Ca2AuN in Cmcm was studied in r2SCAN, where its magnetic moment equals 0.00 μB/atom. AuGe$_2$SbTe$_4$ in Cmmm, #65 was studied in r²SCAN+rVV10, where its planar-surface α$_s$ equals 22 %, its −Re(ε)/Im(ε) at a wavelength of 633 nm equals 0.85, its 633 nm reflectivity equals 79 %, its light transmittance τ$_v$ of a layer of thickness 10 nm under daylight illumination equals 10 %, its variation of reflectance R with polarisation at 633 nm equals 2 points and its avg. imaginary dielectric constant from band-to-band transitions (800–2500 nm) equals 95.8.